DFT results

When the band of the O-H stretch of OH bonded to Hf and Si (one mode per cell) at the reacting site before the step Hf-O-H* + SiMe3(NMe2) → Hf-O-SiMe3* + HNMe2 (earlier: HfCl4 binds at O-H and loses Cl as HCl, then H2O replaces the grafted group's Cl with OH, releasing HCl (three times)) on low-cristobalite SiO2(101) (single-silanol coverage: 4.9 nm⁻²) (in-plane cell area of 1.6 nm²) is calculated with DFT (PBEsol), the average length of the stretching bonds is 0.982 Å.
We ran rev-vdW-DF2 on the band of the antisymmetric Si-Cl stretch of Cl bonded to Si (mixed with the symmetric Si-N stretch of NH bonded to two Si; 2 modes per cell) at the reacting site after the step N-H* + SiCl4 → N-SiCl3* + HCl on (0001) face of beta-Si3N4 carrying 6.0 NH2 sites and 6.0 NH sites per nm² (in-plane cell area of 1.5 nm²) (remark: the product may have lower forms) and found that its average length of the stretching bonds is 2.065 Å.